DFT results

Crystal & Theory & Valence band offset (film relative to the substrate) [eV] & Conduction band offset (film relative to the substrate) [eV] \\
\hline
InN(11$\bar{2}$0) [P6$_3$mc] with a Ge(110) [Fd$\bar{3}$m] overlayer, lattice match 4 & r²SCAN+rVV10 with HSE06 band edges & 1.23 & 1.22 \\